First-principles data

Crystal & Symmetry & Case & Theory & Cleavage energy [J/m2] \\
\hline
NbSSe & R3m, no. 160 & 2D sheet, number of layers: 1 & PBE+D3(BJ) & 0.58 \\
ordered W0.5Mo0.5S1.5Se0.5 & Cm, no. 8 & 2D sheet, N = 2 layers & PBE+D3(BJ) & 0.58 \\
ordered GaSe0.5S0.5 & P6_3mc, no. 186 & 2D sheet, N = 3 layers & r2SCAN+D3(BJ) & 0.27 \\
MoSSe & P63mc & sheet, 3 layers & DFT-LDA & 0.38 \\
ordered AlSe0.5S0.5 & R3m, no. 160 & 2D sheet, N = 3 layers & PBEsol+D3 & 0.29 \\
alpha-stannous oxide & P4/nmm, no. 129 & 2D sheet, N = 2 layers & r2SCAN+D3(BJ) & 0.49 \\
Sn2PtS3Se3 & Cm, no. 8 & 2D sheet, N = 2 layers & rVV10 & 0.42 \\
WS2 (tungsten disulphide) & P6_3/mmc, no. 194 & 2D sheet, N = 2 layers & PBE+D3(BJ) & 0.58 \\
BiSbSeTe2 & R3m, no. 160 & 2D sheet, N = 3 layers & PBE+D3(BJ) & 0.46 \\
PbBr2 (lead dibromide) & Cmce, no. 64 & 2D sheet, number of layers: 1 & DFT-LDA & 0.12 \\
ZrPtS2Se2 & Pm, no. 6 & 2D sheet, N = 2 layers & PBE+D3(BJ) & 0.53 \\
PtSSe & P2_1/m, no. 11 & 2D sheet, N = 2 layers & PBE+D3(BJ) & 0.63 \\
ordered In0.5Ga0.5Se & R3m, no. 160 & 2D sheet, number of layers: 1 & PET-OMAD-S+D3(BJ) (machine-learned potential) & 0.49 \\
2H-tungsten telluride & - & 2D sheet, number of layers: 1 & rev-vdW-DF2 & 0.34 \\
1T-titanium(IV) selenide & P-3m1, no. 164 & 2D sheet, N = 3 layers & DFT-LDA & 0.32 \\
VSnSe4 & C2/m, no. 12 & 2D sheet, number of layers: 1 & PBE+D3(BJ) & 0.47 \\
BiSbSTe2 & R3m, no. 160 & 2D sheet, N = 2 layers & MACE-MPA-0+D3(BJ) (machine-learned potential) & 0.48 \\
BiSbTe3 & P2_1/m, no. 11 & 2D sheet, number of layers: 1 & PET-MAD-S 1.6+D3(BJ) (machine-learned potential) & 0.33 \\
1T-PtSe2 & P-3m1 & sheet, 1 layer & PBE+D3(BJ) & 0.66 \\
AlVSe2Te2 & Pm, no. 6 & 2D sheet, number of layers: 1 & PBE+D3(BJ) & 0.51 \\
VS2 (vanadium(IV) sulfide) & P-3m1, no. 164 & 2D sheet, N = 2 layers & PBE+D3(BJ) & 0.65 \\
TaWS4 & Cm, no. 8 & 2D sheet, number of layers: 1 & rev-vdW-DF2 & 0.49 \\
SnSSe & C2/m & sheet, 1 layer & PET-MAD-S 1.6+D3(BJ) (machine-learned potential) & 0.30 \\
ordered InSe0.5S0.5 & P3m1, no. 156 & 2D sheet, N = 2 layers & PET-MAD-S 1.6+D3(BJ) (machine-learned potential) & 0.30 \\